First-principles data

| Compound | Case | Functional | Remark | Energy required for desorption of the etch product [eV] |
|---|---|---|---|---|
| GaF3 in the amorphous phase | reaction Ga(Me2amd)* + 2 F* → Ga vacancy + GaF2(Me2amd)(g) (Me2amd = N,N'-dimethylacetamidinate) at a top Ga atom (originally bonded to 5 F), in-plane supercell area: 1.39 nm2 | r2SCAN+rVV10 | not checked against measurements; one site of one small amorphous model | 3.13 |
| LaCl3 surface with (10-10) orientation | reaction La(dmpe)* + 3 Cl* → La vacancy + LaCl3(dmpe)(g) (dmpe = 1,2-bis(dimethylphosphino)ethane) at a top La atom (originally bonded to 8 Cl), in-plane supercell area: 1.96 nm2 | ωB97M-V//r2SCAN+rVV10 | not checked against measurements | 5.76 |
| CuCl2(001) | reaction Cu(OiPr)2* → Cu vacancy + Cu(OiPr)2(g) at a top Cu atom (originally bonded to 4 Cl), 1.67 nm² cell | r2SCAN+rVV10 | not checked against measurements; a lower magnetic state may exist; a state may be metastable | 3.18 |
| HfF4(100) with one added HfF4 unit | reaction Hf(Me2amd)2* + 2 F* → HfF2(Me2amd)2(g) (Me2amd = N,N'-dimethylacetamidinate) at the added Hf atom (originally bonded to 6 F), 1.52 nm² cell | rev-vdW-DF2//r2SCAN+rVV10 | not checked against measurements | 2.58 |
| InF3 surface with (01-12) orientation | reaction In(N2H4)* + 3 F* → In vacancy + InF3(N2H4)(g) at a top In atom (originally bonded to 6 F), in-plane supercell area: 1.17 nm2 | r2SCAN+rVV10 | not checked against measurements | 4.98 |
| LaF3 surface with (0001) orientation | reaction La(OH)3* → La vacancy + La(OH)3(g) at a top La atom (originally bonded to 9 F), in-plane supercell area: 1.33 nm2 | r2SCAN+rVV10 | not checked against measurements | 6.53 |
| (01-12) surface of α-AlF3 at its hexacoordinate site | reaction Al(THF)2* + 3 F* → Al vacancy + AlF3(THF)2(g) at a top Al atom (originally bonded to 6 F), in-plane supercell area: 1.92 nm2 | ωB97M-V//r2SCAN+rVV10 | not checked against measurements; a state may be metastable | 5.05 |
| chlorinated m-HfO2(-111) with 9.2 Cl/nm² | reaction Hf(dmpe)* + 4 Cl* → Hf vacancy + HfCl4(dmpe)(g) (dmpe = 1,2-bis(dimethylphosphino)ethane) at a top Hf atom (originally bonded to 4 O and 3 Cl), in-plane supercell area: 1.31 nm2 | rev-vdW-DF2//r2SCAN+rVV10 | not checked against measurements; includes the strain of a crowded layer; may include a rearrangement of the surface | 1.40 |
| fluorinated bixbyite In2O3(111), with 3.4 F per nm² | reaction In(THF)* + 3 F* → In vacancy + InF3(THF)(g) at a top In atom (originally bonded to 3 O and 3 F), 1.78 nm² cell | r2SCAN+rVV10 | not checked against measurements; a state may be metastable | 5.97 |
| adsorbate-free β-Ga2O3(010) | reaction GaCl3(TMEDA)* + 3 H* (on O) → Ga vacancy holding 3 H + GaCl3(TMEDA)(g) (TMEDA = tetramethylethylenediamine) at a top Ga atom (originally bonded to 3 O), in-plane supercell area: 1.37 nm2 | RPBE//r2SCAN+rVV10 | not checked against measurements; a state may be metastable; the surface is metastable, as it has a lower form | 0.28 |
| β-ZrF4(100) bearing one additional ZrF4 unit | reaction Zr(CH3COO)4* → Zr(CH3COO)4(g) at the added Zr atom (originally bonded to 6 F), in-plane supercell area: 1.54 nm2 | r2SCAN+rVV10 | not checked against measurements; a state may be metastable | 3.80 |
| clean rutile SnO2(110) surface | reaction Sn(tfac)4* + 4 H* (on O) → Sn vacancy holding 4 H + Sn(tfac)4(g) (tfac = trifluoroacetylacetonate) at a top Sn atom (originally bonded to 5 O), in-plane supercell area: 1.29 nm2 | rev-vdW-DF2//r2SCAN+rVV10 | not checked against measurements; a state may be metastable; crowded by its periodic images; sensitive to the slab's thickness | 2.55 |
| clean Y2O3(111) surface of the bixbyite phase | reaction YCl3(en)* + 3 H* (on O) → Y vacancy holding 3 H + YCl3(en)(g) (en = ethylenediamine) at a top Y atom (originally bonded to 5 O), in-plane supercell area: 1.94 nm2 | r2SCAN+rVV10 | not checked against measurements; a state may be metastable | 6.25 |
| HfF4(100) | reaction Hf(NH2)* + 3 F* → Hf vacancy + HfF3(NH2)(g) at a top Hf atom (originally bonded to 6 F), 1.52 nm² cell | RPBE//r2SCAN+rVV10 | not checked against measurements | 1.15 |
| fluorinated monoclinic ZrO2(-111), with 18.0 F per nm² | reaction Zr(HCOO)4* → Zr vacancy + Zr(HCOO)4(g) at a top Zr atom (originally bonded to 6 F; already out on the surface, 6.4 Å from its lattice site), in a rebuilt form of the surface, 1.33 nm² cell | r2SCAN+rVV10 | not checked against measurements; the last uptake includes an O atom's return to its site; the surface has many rebuilt forms, and lower ones may exist; the surface is metastable, as it has a lower form | 4.15 |
| α-phase PdCl2(110) | reaction Pd(OH)* + Cl* → Pd vacancy + PdCl(OH)(g) at a top Pd atom (originally bonded to 4 Cl), in-plane supercell area: 1.55 nm2 | r2SCAN+rVV10 | not checked against measurements; another spin state is close in energy | 5.29 |
| (100) ScF3 at the fivefold site | reaction Sc(OiPr)* + 2 F* → Sc vacancy + ScF2(OiPr)(g) at a top Sc atom (originally bonded to 5 F), in-plane supercell area: 1.62 nm2 | RPBE//r2SCAN+rVV10 | not checked against measurements; includes a rearrangement of the surface; the vacancy's form may be peculiar to r2SCAN+rVV10 | 4.23 |
| clean MgO(100) surface | reaction MgCl2(CH3CN)* + 2 H* (on O) → Mg vacancy holding 2 H + MgCl2(CH3CN)(g) at a top Mg atom (originally bonded to 5 O), in-plane supercell area: 1.41 nm2 | rev-vdW-DF2//r2SCAN+rVV10 | not checked against measurements; a state may be metastable | 2.32 |
| FeCl2 surface with (10-14) orientation | reaction FeI* + Cl* → Fe vacancy + FeClI(g) at a top Fe atom (originally bonded to 5 Cl), in-plane supercell area: 1.50 nm2 | r2SCAN+rVV10 | not checked against measurements; includes a rearrangement of the surface; the vacancy's form may be peculiar to r2SCAN+rVV10 | 2.38 |
| BaF2 surface with (111) orientation | reaction Ba(OCH3)* + F* → Ba vacancy + BaF(OCH3)(g) at a top Ba atom (originally bonded to 7 F), in-plane supercell area: 1.48 nm2 | r2SCAN+rVV10 | not checked against measurements | 5.84 |